Q: What does r2SCAN on r2SCAN+rVV10 geometries give for a surface Cu atom (bonded to 9 Cu, and to I of the adsorbate; level with the adsorbate-free surface's top heavy atom; one of 3 alike) beside adsorbed atomic I on adsorbate-free Cu(111) (coverage 1.14 per nm²)?
A: The ground-state partial charge on Cu from Bader analysis is 0.06 e and the Bader charge on core-ionised Cu, counting the hole's positive charge is 0.56 e.